First-principles data

Calculations on Cs2AgInI6 (space group Fm-3m) with PET-MAD-S 1.6+D3(BJ) (machine-learned potential) yield a V/N of 41 Å3/atom.
Calculations on Cd$_2$Ge (space group Fm-3m, No. 225) with LDA (remark: without LO-TO splitting) yield a top zone-centre optical mode of 135 cm-1.
With PBEsol, we obtain for Na3InF6 (space group Fm-3m) a V/N of 15 Å3/atom.
With PBEsol, we obtain for TiIrRu$_2$Si$_4$ (space group Pm, No. 6) a V/N of 13 Å3/atom.
With PBEsol, we obtain for a 2D form of As$_2$Te$_3$ (uniaxial Δa/a$_0$ = +1.5%, with a the shortest lattice vector) (remark: without LO-TO splitting) a top zone-centre optical mode of 208 cm-1.
With PBEsol, we obtain for Ca$_2$MoFeSi$_2$ (space group P-4m2, No. 115) a calculated band gap E$_g$ of 0.0 eV.
With PBE, we obtain for Ba2BiTaO6 (space group R-3) (+2% biaxial strain in the (0001) plane, other dimensions held) a mean nearest-neighbor separation of 2.224 angstrom, a shortest O–neighbor distance in the first coordination shell of 2.031 angstrom and a longest O–neighbour distance in the first coordination sphere of 2.031 angstrom.
With WC, we obtain for a 2D form of AlGaMgS$_4$ (remark: doubtful: it includes the strain energy of another functional's geometry) a heat of formation of -0.9 eV/atom.
Calculations on ZrTa$_2$TiSi$_4$ (space group Pmmm, No. 47) (6 GPa) with r2SCAN yield an average DOS within approximately ±0.2 eV of the Fermi level of 0.412 states/eV per atom.
With WC, we obtain for Nb$_3$B$_4$ (space group Immm, No. 71) ((001) biaxial strain, ε = -3%) an average DOS within approximately ±0.2 eV of the Fermi level of 0.289 states/eV per atom.
Calculations on ZrRuSi$_2$ (space group Pmc2$_1$, No. 26) with PBE yield a heat of formation of -0.5 eV/atom.
Calculations on Pb$_2$ZrSnO$_6$ (space group P4/mmm, No. 123) (8 GPa) with HSE06@PBE yield a calculated smallest valence-to-conduction band gap at the same k-point of 3.595 eV.
Calculations on MgZn$_4$O$_5$ (space group R3m, No. 160) (10 GPa) with PBEsol yield a conduction-band effective mass of 0.19 m₀.
With HSE06@PBE, we obtain for InAlN$_2$ (space group Cm, No. 8) (uniaxial [010] strain of +1.2%) a calculated band gap E$_g$ of 2.3 eV. Experimentally, Al0.5In0.5N (alloy, wurtzite, P63mc) has an optical gap of 2.56 eV (film, sputtered on sapphire, degenerate n-type 10^20-10^21 cm-3, Burstein-Moss shifted).
Calculations on Cd$_2$SO$_4$ (space group P2/c, No. 13) with HSE06@PBE yield a calculated band gap E$_g$ of 2.5 eV.
With r2SCAN, we obtain for GaAlAsP (space group Cm, No. 8) (uniaxial [100] strain of +1.5%) a longest Ga–neighbour distance in the first coordination sphere of 2.459 angstrom and a mean lateral strain ε$_{lat}$ of -0.341 %.